Calculations on PbBi6O20P4 (space group P-1) with r2SCAN meta-GGA yield a shear modulus of 37.4 GPa, an elastic modulus of 94.6 GPa, a Poisson coefficient of 0.26, a density of 7.38 g/cm3, a bulk modulus (K) of 66.3 GPa and a universal anisotropy index A^U of 0.89. With r²SCAN+rVV10, we obtain for GeSb4S7 (space group P-3m1) a shear modulus of 24.4 GPa, an elastic modulus of 60.6 GPa, a Poisson coefficient of 0.24, a density of 4.61 g/cm3, a bulk modulus (K) of 34.3 GPa and a universal anisotropy index A^U of 1.5. With r²SCAN+rVV10, we obtain for TiSn6F16 (space group C2/c) a shear modulus of 13.3 GPa, an elastic modulus of 33.7 GPa, a Poisson coefficient of 0.27, a density of 4.81 g/cm3, a bulk modulus (K) of 23.0 GPa and a universal anisotropy index A^U of 1.6. With r2SCAN meta-GGA, we obtain for Ru4AuAl5 (space group P4/mmm) a shear modulus of 103 GPa, an elastic modulus of 265 GPa, a Poisson coefficient of 0.28, a density of 8.90 g/cm3, a bulk modulus (K) of 201 GPa and a universal anisotropy index A^U of 0.10. With r²SCAN+rVV10, we obtain for PtFeSb6 (space group C2/m) a shear modulus of 63.9 GPa, an elastic modulus of 158 GPa, a Poisson coefficient of 0.23, a density of 8.36 g/cm3, a bulk modulus (K) of 98.2 GPa and a universal anisotropy index A^U of 0.16. Calculations on RhWNb6 (space group I4/mmm) with r2SCAN meta-GGA yield a shear modulus of 75.0 GPa, an elastic modulus of 201 GPa, a Poisson coefficient of 0.34, a density of 10.2 g/cm3, a bulk modulus (K) of 206 GPa and a universal anisotropy index A^U of 0.10. With r²SCAN+U, we obtain for Ca3CoScO6 (space group R-3c) a shear modulus of 86.0 GPa, an elastic modulus of 215 GPa, a Poisson coefficient of 0.25, a density of 4.19 g/cm3, a bulk modulus (K) of 141 GPa and a universal anisotropy index A^U of 0.38. Calculations on ZnAs2 (space group P2_1/c) with r2SCAN meta-GGA yield a shear modulus of 34.7 GPa, an elastic modulus of 87.4 GPa, a Poisson coefficient of 0.26, a density of 5.12 g/cm3, a bulk modulus (K) of 60.3 GPa and a universal anisotropy index A^U of 0.43. Measurements on it find a density of 5.08 g/cm³ and a bulk modulus of 56 GPa. Calculations on Be2CaGe2 (space group P4/nmm) with r2SCAN meta-GGA yield a shear modulus of 58.0 GPa, an elastic modulus of 140 GPa, a Poisson coefficient of 0.21, a density of 4.27 g/cm3, a bulk modulus (K) of 79.8 GPa and a universal anisotropy index A^U of 0.28. In the lab, it shows a density of 4.21 g/cm³ (Be2CaGe2 type, X-ray diffraction). Calculations on SnPtYLi (space group F-43m) with r2SCAN meta-GGA yield a shear modulus of 55.1 GPa, an elastic modulus of 140 GPa, a Poisson coefficient of 0.27, a density of 9.03 g/cm3, a bulk modulus (K) of 102 GPa and a universal anisotropy index A^U of 0.52. With r2SCAN meta-GGA, we obtain for Zr2GeN (space group P6_3/mmc) a shear modulus of 80.9 GPa, an elastic modulus of 209 GPa, a Poisson coefficient of 0.29, a density of 7.04 g/cm3, a bulk modulus (K) of 166 GPa and a universal anisotropy index A^U of 0.53. With r²SCAN+rVV10, we obtain for SnHfSe4 (space group P2/m) a shear modulus of 18.7 GPa, an elastic modulus of 47.1 GPa, a Poisson coefficient of 0.26, a density of 6.53 g/cm3, a bulk modulus (K) of 26.2 GPa and a universal anisotropy index A^U of 3.3. Calculations on Sr2Ni3PdGe4 (space group P-4m2) with r2SCAN meta-GGA yield a shear modulus of 43.3 GPa, an elastic modulus of 113 GPa, a Poisson coefficient of 0.30, a density of 6.97 g/cm3, a bulk modulus (K) of 93.4 GPa and a universal anisotropy index A^U of 0.59. Calculations on Co3Ca2O8 (space group P6_3mc) with r²SCAN+U yield a shear modulus of 32.4 GPa, an elastic modulus of 90.2 GPa, a Poisson coefficient of 0.39, a density of 4.25 g/cm3, a bulk modulus (K) of 138 GPa and a universal anisotropy index A^U of 0.63. With r2SCAN meta-GGA, we obtain for Bi2ErO4Cl (space group P4/mmm) a shear modulus of 42.8 GPa, an elastic modulus of 109 GPa, a Poisson coefficient of 0.27, a density of 8.61 g/cm3, a bulk modulus (K) of 71.0 GPa and a universal anisotropy index A^U of 1.9. Calculations on Y3CoIn3Ge2 (space group P-62m) with r2SCAN meta-GGA yield a shear modulus of 57.8 GPa, an elastic modulus of 140 GPa, a Poisson coefficient of 0.21, a density of 6.99 g/cm3, a bulk modulus (K) of 81.4 GPa and a universal anisotropy index A^U of 0.17.